HSEsol gives monoclinic silver(I) tellurite [P21/c, no. 14] a calculated direct band gap of 3.30 eV, a calculated Eg (with SOC) of 3.11 eV, a ρ of 7.24 g/cm3 and a decomposition energy (negative if stable) of 64 meV/atom.
RPBE predicts that the (110) surface of chalcopyrite CuAlS2 [I-42d] has a NH3 adsorption energy (RPBE) of -1.22 eV.
HSEsol gives anti-K2NiF4-type Ba4As2O a formation energy of -1.69 eV/atom.
r²SCAN predicts that the (101) surface plane of monoclinic GaBe2GeSiN5 [P21, no. 4] has a surface energy per unit area of 1.94 J m⁻².
r²SCAN+rVV10 gives orthorhombic CaSr2O3 [Fddd, no. 70] an atomic volume of 15.8 Å3/atom.
r²SCAN predicts that Cu2HgSiSe3S [Cm] has a formation energy of -0.39 eV/atom.
HSE predicts that monoclinic GaLiSi2O6 [C2/c, no. 15] has a calculated direct band gap of 6.62 eV and a ρ of 3.72 g/cm3.
r²SCAN predicts that orthorhombic NiY3Si3 [Imm2, no. 44] (remark: the magnetic order is undecided) has a largest atom-resolved magnetic moment of 0.11 μ_B, a saturation magnetisation μ_0M_s of 0.06 T and a magnitude of the spin polarisation P at the Fermi energy of 20 %.
r²SCAN+rVV10 predicts that tetragonal ReNbO6 [P-421m, no. 113] (no spin) has an atomic volume of 12.1 Å3/atom.
r²SCAN predicts that monoclinic GaAu2Pt4Ni26Ge30B [Pm, no. 6] has an atomic volume of 13.9 Å3/atom.
r²SCAN predicts that the (111) surface plane of orthorhombic AlGaZnHf [Pmmm, no. 47] has a surface energy per unit area of 1.46 J m⁻².
Experiment gives WN (phase not stated) a work function of 5 eV (capacitor top electrode material). r²SCAN predicts that the (10-10) surface plane of hexagonal tungsten mononitride [P63/mmc, no. 194] has an E_vac − EF of 4.90 eV.
r²SCAN gives Li7Hf14N18 [C2/m] a formation energy of -1.56 eV/atom.
r²SCAN gives rhombohedral Th2N [R-3m, no. 166] a formation energy of -0.92 eV/atom.
r²SCAN gives monoclinic Zr20Ge16O [C2/m, no. 12] (no spin) a formation energy of -0.90 eV/atom.
r²SCAN gives the (11-2) surface of Fe2Pt3Al [C2/m] a surface energy per unit area of 1.71 J m⁻².
r²SCAN gives trigonal Pt7Fe2 [P-31m, no. 162] an atomic volume of 14.8 Å3/atom.
r²SCAN gives the (001) surface plane of tetragonal Nb4HfC5 [I4/mmm, no. 139] (remark: on (001), O next to Nb, H to C and Nb) a ΔE‡_diss from H2O(g) (r²SCAN) of 0.04 eV, a H2O dissociation barrier relative to the adsorbed molecule at the r2SCAN level of 0.69 eV and a r2SCAN TS energy for H2O dissociation relative to the gas-phase molecule and clean surface of 0.04 eV.
r²SCAN predicts that orthorhombic Lu2BaO4 [Pnma, no. 62] has a net spin moment of 0.00 μB/atom.
r²SCAN gives the (01-13) surface plane of trigonal Nd4O5Se [P-3m1, no. 164] a surface energy per unit area of 0.97 J m⁻².
r²SCAN+rVV10 predicts that the (101) surface plane of tetragonal Y2CaBaF10 [I4/mmm, no. 139] has an E_vac − E_VBM (semilocal DFT) of 8.45 eV and an EA (semi-local DFT) of 1.15 eV.
r²SCAN+rVV10 predicts that trigonal BePb26S27 [P3m1, no. 156] has a formation energy of -0.67 eV/atom.
r²SCAN gives the (401) surface plane of monoclinic Ga6AuAg2Li3O12 [C2/m, no. 12] (remark: may be polar) a surface energy per unit area of 1.06 J m⁻².
r²SCAN+U predicts that monoclinic AlMn2CuO6 [C2/m, no. 12] has a shear modulus of 38 GPa and a Young modulus of 99 GPa.
r²SCAN predicts that cubic Ni21Sc2B6 [Fm-3m, no. 225] has a bulk modulus of 231 GPa.
r²SCAN predicts that the (112) surface plane of tetragonal GaIn4Mg3 [I4/mmm, no. 139] has an E_vac − EF of 3.84 eV.
DD-r²SCANH with spin-orbit coupling gives rhombohedral Sn2TiZrO6 [R3, no. 146] a DD-r2SCANH minimum direct gap minus fundamental gap of 0.44 eV.
r²SCANh predicts that orthorhombic SnCdAg2Te2Se2 [Fmm2, no. 42] has a calculated electronic band gap of 0.48 eV.
r²SCAN gives orthorhombic Ga6Cd5O14 [Cmc21, no. 36] a calculated electronic band gap of 1.75 eV.
r²SCAN0 predicts that monoclinic BeMg16Ca7F48 [Cm, no. 8] has a formation energy of -3.97 eV/atom.
G0W0@r²SCAN (with r²SCAN's spin-orbit coupling added) gives trigonal Hg3BF4AsS [P3m1, no. 156] a smallest direct bandgap in single-shot GW (G₀W₀) with spin–orbit effects of 4.11 eV and a smallest vertical gap minus band gap by single-shot GW including spin-orbit effects of 0.51 eV.
r²SCAN predicts that HfTiO4 [I41/a] has a net spin moment of 0.00 μB/atom.